Simulation summary

We ran PBEsol on AuSnBi(1 1 0) [F-43m, #216] (slab thickness = 9.7 Å) and found that its specific surface energy is 0.54 J m⁻².

When Rb2CuCl2Br2(0 0 1) [Cmce, #64] (slab thickness = 3.6 Å) is calculated with LDA (remark: doubtful: it includes the strain energy of another functional's geometry), the specific surface energy is 0.21 J m⁻².